Simulation summary

With LDA, we obtain for TiW3 intermetallic [P2/m] (-1.5% strain applied along the [001] axis) a volume of 15 Å³ per atom. With MACE-MPA-0 (machine-learned potential), we obtain for PbAsO3 [Fm-3m] (external pressure of 8 GPa) a volume of 13 Å³ per atom. Calculations on LaSi2TaO8 [I-4m2] with revTPSS (remark: doubtful: it includes the strain energy of another functional's geometry) yield a formation energy per atom of -2.8 eV per atom. Calculations on CuBiSCl2 [Cmcm] (+2% strain applied along the [100] axis) with r2SCAN yield a CBM effective mass of 0.44 m0. Calculations on CsGaS2-mC16 [C2/c] (+1% uniaxial strain along [010], other dimensions held) with PBE yield a calculated E_gap of 3.0 eV. With PBEsol, we obtain for HfSnSi2O8 [Pm] a formation energy per atom of -2.6 eV per atom. Calculations on wurtzite zinc monoselenide [P63mc] (-3% equibiaxial strain in (0001)) with PBE0@PBE yield a calculated E_gap of 2.9 eV. Experimentally, unstrained ZnSe (wurtzite, P63mc) has a band gap of 2.8 eV. With LDA, we obtain for BaSc2HfO6 (barium scandium hafnium oxide) [P4/mmm] (remark: doubtful) a directionally averaged hole effective mass (harmonic mean) of 0.975 m0.